Simulation summary

Q: What does HSE06 hybrid DFT give for diffusion of the Y(Ga)-V(Ga) complex in gallium monoarsenide (GaAs) (path: the lowest for long-range travel, charge -3) (remark: the same calculation in r2SCAN missed its lab check)?
A: The lowest principal component of the activation elastic dipole tensor, transition state minus the orientation average of the ground state (positive if the crystal expands) is -5.8 eV, the middle principal value of the elastic dipole difference between the transition state and the orientational average of the ground state, positive for expansion is 3.2 eV and the largest eigenvalue of ΔP_ij = P_ij(saddle) − ⟨P_ij(ground state)⟩ averaged over orientations (positive for lattice expansion) is 4.8 eV.

Q: What does HSE06 hybrid DFT give for interstitial copper (Cuᵢ) diffusion in monoclinic hafnium(IV) oxide in P2₁/c, #14 (path: the lowest for long-range travel, charge +2) (remark: a rival form or path lies close; the supercell may bias an open shell's anisotropy; not checked against measurements)?
A: The lowest principal component of the activation elastic dipole tensor, transition state minus the orientation average of the ground state (positive if the crystal expands) is 0.2 eV, the middle principal value of the elastic dipole difference between the transition state and the orientational average of the ground state, positive for expansion is 11.1 eV and the largest eigenvalue of ΔP_ij = P_ij(saddle) − ⟨P_ij(ground state)⟩ averaged over orientations (positive for lattice expansion) is 17.4 eV.

Q: What does HSE06 hybrid DFT give for interstitial bromine (Brᵢ) diffusion in carbon (C) in Fd-3m, #227 (path: the lowest for long-range travel, charge -1) (remark: depends on the cell's size; the same calculation in r2SCAN missed its lab check)?
A: The lowest principal component of the activation elastic dipole tensor, transition state minus the orientation average of the ground state (positive if the crystal expands) is -41.2 eV, the middle principal value of the elastic dipole difference between the transition state and the orientational average of the ground state, positive for expansion is 5.1 eV and the largest eigenvalue of ΔP_ij = P_ij(saddle) − ⟨P_ij(ground state)⟩ averaged over orientations (positive for lattice expansion) is 21.4 eV.

Q: What does r2SCAN meta-GGA give for interstitial argon (Arᵢ) diffusion in elemental silicon (Si) (path: the lowest for long-range travel, charge 0) (remark: a rival form or path lies close; this method missed its lab check)?
A: The lowest principal component of the activation elastic dipole tensor, transition state minus the orientation average of the ground state (positive if the crystal expands) is -14.8 eV, the middle principal value of the elastic dipole difference between the transition state and the orientational average of the ground state, positive for expansion is 7.1 eV and the largest eigenvalue of ΔP_ij = P_ij(saddle) − ⟨P_ij(ground state)⟩ averaged over orientations (positive for lattice expansion) is 7.1 eV.

Task: estimate the HSE06 hybrid DFT result for Li migration by the interstitial mechanism in beta-Ga2O3 in C2/m (path: the lowest for long-range travel along one line, charge +1) (remark: not checked against measurements).
Answer: lowest principal component of the activation elastic dipole tensor, transition state minus the orientation average of the ground state (positive if the crystal expands) -1.1 eV, middle principal value of the elastic dipole difference between the transition state and the orientational average of the ground state, positive for expansion -0.7 eV and largest eigenvalue of ΔP_ij = P_ij(saddle) − ⟨P_ij(ground state)⟩ averaged over orientations (positive for lattice expansion) 4.1 eV

Q: What does HSE06 hybrid DFT give for W migration by the interstitial mechanism in diamond-cubic Ge in Fd-3m (path: the lowest for long-range travel, charge 0) (remark: a change of spin could lower the barrier; a rival form or path lies close; the same calculation in r2SCAN missed its lab check)?
A: The lowest principal component of the activation elastic dipole tensor, transition state minus the orientation average of the ground state (positive if the crystal expands) is 6.4 eV, the middle principal value of the elastic dipole difference between the transition state and the orientational average of the ground state, positive for expansion is 7.1 eV and the largest eigenvalue of ΔP_ij = P_ij(saddle) − ⟨P_ij(ground state)⟩ averaged over orientations (positive for lattice expansion) is 12.9 eV.

Task: estimate the r2SCAN meta-GGA result for interstitial palladium (Pdᵢ) diffusion in β-carborundum (path: the lowest for long-range travel, charge 0) (remark: a rival form or path lies close; not checked against measurements).
Answer: lowest principal component of the activation elastic dipole tensor, transition state minus the orientation average of the ground state (positive if the crystal expands) -8.2 eV, middle principal value of the elastic dipole difference between the transition state and the orientational average of the ground state, positive for expansion -2.0 eV and largest eigenvalue of ΔP_ij = P_ij(saddle) − ⟨P_ij(ground state)⟩ averaged over orientations (positive for lattice expansion) 22.4 eV

Q: What does r2SCAN meta-GGA give for Mo migration by the vacancy mechanism in hcp Ru in P63/mmc (path: the lowest for long-range travel, on Ru's site, paired with a vacancy of Ru) (remark: a rival form or path lies close; the same calculation in PBEsol missed its lab check)?
A: The lowest principal component of the activation elastic dipole tensor, transition state minus the orientation average of the ground state (positive if the crystal expands) is 1.5 eV, the middle principal value of the elastic dipole difference between the transition state and the orientational average of the ground state, positive for expansion is 7.0 eV and the largest eigenvalue of ΔP_ij = P_ij(saddle) − ⟨P_ij(ground state)⟩ averaged over orientations (positive for lattice expansion) is 10.3 eV.